Simulation summary

isolated Cd⁰–Hg⁰ atom pair, lowest electronic state found, relative to the separate atoms | scalar-relativistic PBE0 (remark: not checked against measurements) | interatomic potential energy U(r) at r = 0.4 Å: 8438.8 eV | interatomic potential energy U(r) at r = 0.45 Å: 5887.9 eV | interatomic potential energy U(r) at r = 0.5 Å: 4246.0 eV | interatomic potential energy U(r) at r = 0.6 Å: 2369.0 eV | interatomic potential energy U(r) at r = 0.7 Å: 1369.5 eV | interatomic potential energy U(r) at r = 0.8 Å: 813.3 eV
an isolated pair of neutral N and Rb atoms, lowest electronic state found, relative to the separate atoms | scalar-relativistic CCSD(T) (remark: not checked against measurements) | interatomic potential energy U(r) at r = 0.45 Å: 764.6 eV | interatomic potential energy U(r) at r = 0.5 Å: 568.5 eV | interatomic potential energy U(r) at r = 0.6 Å: 333.9 eV | interatomic potential energy U(r) at r = 0.7 Å: 203.1 eV | interatomic potential energy U(r) at r = 0.8 Å: 122.6 eV | interatomic potential energy U(r) at r = 0.9 Å: 73.15 eV
isolated V⁰–Zn⁰ atom pair, lowest electronic state found, relative to the separate atoms | scalar-relativistic MP2 (remark: not checked against measurements) | interatomic potential energy U(r) at r = 2.2 Å: 0.182 eV | interatomic potential energy U(r) at r = 2.4 Å: -0.201 eV
an isolated pair of neutral Sc atoms, lowest electronic state found, relative to the separate atoms | scalar-relativistic LDA (remark: not checked against measurements) | interatomic potential energy U(r) at r = 1.1 Å: 47.70 eV | interatomic potential energy U(r) at r = 1.2 Å: 30.43 eV | interatomic potential energy U(r) at r = 1.3 Å: 18.90 eV | interatomic potential energy U(r) at r = 1.4 Å: 11.07 eV | interatomic potential energy U(r) at r = 1.5 Å: 5.879 eV | interatomic potential energy U(r) at r = 1.6 Å: 2.524 eV
isolated B⁰–Sn⁰ atom pair, lowest electronic state found, relative to the separate atoms | scalar-relativistic Hartree-Fock (remark: not checked against measurements) | interatomic potential energy U(r) at r = 0.125 Å: 11361.9 eV | interatomic potential energy U(r) at r = 0.15 Å: 8284.5 eV | interatomic potential energy U(r) at r = 0.2 Å: 4888.6 eV | interatomic potential energy U(r) at r = 0.25 Å: 3077.9 eV | interatomic potential energy U(r) at r = 0.3 Å: 2023.4 eV | interatomic potential energy U(r) at r = 0.35 Å: 1390.6 eV
isolated Y⁰–Hg⁰ atom pair, lowest electronic state found, relative to the separate atoms | scalar-relativistic Hartree-Fock (remark: not checked against measurements) | interatomic potential energy U(r) at r = 0.35 Å: 10556.2 eV | interatomic potential energy U(r) at r = 0.4 Å: 7277.0 eV | interatomic potential energy U(r) at r = 0.45 Å: 5103.1 eV | interatomic potential energy U(r) at r = 0.5 Å: 3628.8 eV | interatomic potential energy U(r) at r = 0.6 Å: 1978.2 eV | interatomic potential energy U(r) at r = 0.7 Å: 1161.0 eV
an isolated pair of neutral P and S atoms, lowest electronic state found, relative to the separate atoms | scalar-relativistic MP2 (remark: not checked against measurements) | interatomic potential energy U(r) at r = 1.5 Å: 0.765 eV | interatomic potential energy U(r) at r = 1.6 Å: -1.985 eV | interatomic potential energy U(r) at r = 1.8 Å: -4.141 eV
isolated K⁰–Mn⁰ atom pair, lowest electronic state found, relative to the separate atoms | scalar-relativistic Hartree-Fock (remark: not checked against measurements) | interatomic potential energy U(r) at r = 0.2 Å: 9073.4 eV | interatomic potential energy U(r) at r = 0.25 Å: 5678.7 eV | interatomic potential energy U(r) at r = 0.3 Å: 3715.6 eV | interatomic potential energy U(r) at r = 0.35 Å: 2500.6 eV | interatomic potential energy U(r) at r = 0.4 Å: 1738.7 eV | interatomic potential energy U(r) at r = 0.45 Å: 1253.6 eV
an isolated pair of neutral Br and Sr atoms, lowest electronic state found, relative to the separate atoms | scalar-relativistic r2SCAN (remark: not checked against measurements) | interatomic potential energy U(r) at r = 2.2 Å: -2.146 eV | interatomic potential energy U(r) at r = 2.4 Å: -3.574 eV
isolated P⁰–Fe⁰ atom pair, lowest electronic state found, relative to the separate atoms | scalar-relativistic ωB97M-V (remark: not checked against measurements) | interatomic potential energy U(r) at r = 0.5 Å: 784.0 eV | interatomic potential energy U(r) at r = 0.6 Å: 454.7 eV | interatomic potential energy U(r) at r = 0.7 Å: 272.0 eV | interatomic potential energy U(r) at r = 0.8 Å: 158.4 eV | interatomic potential energy U(r) at r = 0.9 Å: 92.88 eV | interatomic potential energy U(r) at r = 1 Å: 56.09 eV
isolated Li⁰–I⁰ atom pair, lowest electronic state found, relative to the separate atoms | scalar-relativistic MP2 (remark: not checked against measurements) | interatomic potential energy U(r) at r = 0.9 Å: 57.30 eV | interatomic potential energy U(r) at r = 1 Å: 38.60 eV | interatomic potential energy U(r) at r = 1.1 Å: 26.59 eV | interatomic potential energy U(r) at r = 1.2 Å: 18.25 eV | interatomic potential energy U(r) at r = 1.3 Å: 12.10 eV | interatomic potential energy U(r) at r = 1.4 Å: 7.473 eV
isolated K⁰–Ir⁰ atom pair, lowest electronic state found, relative to the separate atoms | scalar-relativistic Hartree-Fock (remark: not checked against measurements; lacks spin-orbit coupling, which matters here) | interatomic potential energy U(r) at r = 1 Å: 146.1 eV | interatomic potential energy U(r) at r = 1.1 Å: 93.60 eV | interatomic potential energy U(r) at r = 1.2 Å: 60.99 eV | interatomic potential energy U(r) at r = 1.3 Å: 40.06 eV | interatomic potential energy U(r) at r = 1.4 Å: 26.42 eV | interatomic potential energy U(r) at r = 1.5 Å: 17.57 eV
neutral F atom interacting with a second neutral F atom in vacuum, lowest electronic state found, relative to the separate atoms | scalar-relativistic MP2 (remark: not checked against measurements) | interatomic potential energy U(r) at r = 0.8 Å: 28.32 eV | interatomic potential energy U(r) at r = 0.9 Å: 13.41 eV | interatomic potential energy U(r) at r = 1 Å: 5.462 eV | interatomic potential energy U(r) at r = 1.1 Å: 1.317 eV | interatomic potential energy U(r) at r = 1.2 Å: -0.727 eV | interatomic potential energy U(r) at r = 1.3 Å: -1.593 eV
isolated Ar⁰–Xe⁰ atom pair, lowest electronic state found, relative to the separate atoms | scalar-relativistic ωB97M-V (remark: the same calculation in r2SCAN missed its lab check on noble gases' repulsion below 80 eV) | interatomic potential energy U(r) at r = 0.25 Å: 10015.9 eV | interatomic potential energy U(r) at r = 0.3 Å: 6598.4 eV | interatomic potential energy U(r) at r = 0.35 Å: 4452.5 eV | interatomic potential energy U(r) at r = 0.4 Å: 3132.5 eV | interatomic potential energy U(r) at r = 0.45 Å: 2286.4 eV | interatomic potential energy U(r) at r = 0.5 Å: 1721.4 eV
isolated He⁰–Si⁰ atom pair, lowest electronic state found, relative to the separate atoms | scalar-relativistic MP2 (remark: not checked against measurements) | interatomic potential energy U(r) at r = 0.05 Å: 5836.1 eV | interatomic potential energy U(r) at r = 0.07 Å: 3752.2 eV | interatomic potential energy U(r) at r = 0.1 Å: 2258.1 eV | interatomic potential energy U(r) at r = 0.125 Å: 1595.7 eV | interatomic potential energy U(r) at r = 0.15 Å: 1177.9 eV | interatomic potential energy U(r) at r = 0.2 Å: 705.7 eV
isolated V⁰–Ag⁰ atom pair, lowest electronic state found, relative to the separate atoms | scalar-relativistic CCSD(T) (remark: not checked against measurements) | interatomic potential energy U(r) at r = 0.7 Å: 561.2 eV | interatomic potential energy U(r) at r = 0.8 Å: 327.1 eV | interatomic potential energy U(r) at r = 0.9 Å: 199.5 eV | interatomic potential energy U(r) at r = 1 Å: 125.5 eV | interatomic potential energy U(r) at r = 1.1 Å: 80.30 eV | interatomic potential energy U(r) at r = 1.2 Å: 52.01 eV
isolated Mo⁰–Ag⁰ atom pair, lowest electronic state found, relative to the separate atoms | scalar-relativistic CCSD(T) (remark: not checked against measurements) | interatomic potential energy U(r) at r = 1.6 Å: 15.71 eV | interatomic potential energy U(r) at r = 2 Å: 1.826 eV | interatomic potential energy U(r) at r = 2.2 Å: -0.199 eV | interatomic potential energy U(r) at r = 2.4 Å: -1.046 eV
isolated Mn⁰–Lu⁰ atom pair, lowest electronic state found, relative to the separate atoms | scalar-relativistic Hartree-Fock (remark: not checked against measurements) | interatomic potential energy U(r) at r = 1.3 Å: 36.50 eV | interatomic potential energy U(r) at r = 1.4 Å: 25.40 eV | interatomic potential energy U(r) at r = 1.5 Å: 17.78 eV | interatomic potential energy U(r) at r = 1.6 Å: 12.84 eV | interatomic potential energy U(r) at r = 1.8 Å: 7.058 eV | interatomic potential energy U(r) at r = 2 Å: 3.989 eV
isolated Tc⁰–Ir⁰ atom pair, lowest electronic state found, relative to the separate atoms | scalar-relativistic r2SCAN (remark: not checked against measurements) | interatomic potential energy U(r) at r = 0.35 Å: 10996.1 eV | interatomic potential energy U(r) at r = 0.4 Å: 7541.3 eV | interatomic potential energy U(r) at r = 0.45 Å: 5241.9 eV | interatomic potential energy U(r) at r = 0.5 Å: 3708.8 eV | interatomic potential energy U(r) at r = 0.6 Å: 2001.8 eV | interatomic potential energy U(r) at r = 0.7 Å: 1150.9 eV
isolated Ti⁰–Xe⁰ atom pair, lowest electronic state found, relative to the separate atoms | scalar-relativistic LDA (remark: not checked against measurements) | interatomic potential energy U(r) at r = 2 Å: 3.716 eV | interatomic potential energy U(r) at r = 2.2 Å: 1.383 eV | interatomic potential energy U(r) at r = 2.4 Å: 0.326 eV | interatomic potential energy U(r) at r = 2.6 Å: -0.099 eV | interatomic potential energy U(r) at r = 2.8 Å: -0.236 eV | interatomic potential energy U(r) at r = 3 Å: -0.255 eV
an isolated pair of neutral C and Sn atoms, lowest electronic state found, relative to the separate atoms | scalar-relativistic PBE0 (remark: not checked against measurements) | interatomic potential energy U(r) at r = 0.45 Å: 862.3 eV | interatomic potential energy U(r) at r = 0.5 Å: 643.3 eV | interatomic potential energy U(r) at r = 0.6 Å: 361.7 eV | interatomic potential energy U(r) at r = 0.7 Å: 209.4 eV | interatomic potential energy U(r) at r = 0.8 Å: 125.9 eV | interatomic potential energy U(r) at r = 0.9 Å: 78.00 eV
an isolated pair of neutral N and Re atoms, lowest electronic state found, relative to the separate atoms | scalar-relativistic PBE0 (remark: not checked against measurements) | interatomic potential energy U(r) at r = 0.5 Å: 781.5 eV | interatomic potential energy U(r) at r = 0.6 Å: 429.2 eV | interatomic potential energy U(r) at r = 0.7 Å: 240.0 eV
isolated Kr⁰–Cd⁰ atom pair, lowest electronic state found, relative to the separate atoms | scalar-relativistic r2SCAN (remark: not checked against measurements) | interatomic potential energy U(r) at r = 0.3 Å: 10348.1 eV | interatomic potential energy U(r) at r = 0.35 Å: 7022.9 eV | interatomic potential energy U(r) at r = 0.4 Å: 4981.4 eV | interatomic potential energy U(r) at r = 0.45 Å: 3507.2 eV | interatomic potential energy U(r) at r = 0.5 Å: 2529.9 eV | interatomic potential energy U(r) at r = 0.6 Å: 1430.6 eV
an isolated pair of neutral Ne and Sr atoms, lowest electronic state found, relative to the separate atoms | scalar-relativistic ωB97M-V (remark: not checked against measurements) | interatomic potential energy U(r) at r = 0.2 Å: 7319.6 eV | interatomic potential energy U(r) at r = 0.25 Å: 4611.0 eV | interatomic potential energy U(r) at r = 0.3 Å: 3024.0 eV | interatomic potential energy U(r) at r = 0.35 Å: 2060.5 eV | interatomic potential energy U(r) at r = 0.4 Å: 1457.8 eV | interatomic potential energy U(r) at r = 0.45 Å: 1067.6 eV